First-principles data

When Ta2O5 (space group Cmmm) (-1.5% biaxial strain in the (010) plane) is calculated with LAK (remark: doubtful), the effective mass of electrons is 0.44 m₀.

When Cs3La3Si2Br4 (space group Cc) is calculated with DFT-PBE (remark: doubtful), the effective mass of electrons is 0.81 m₀.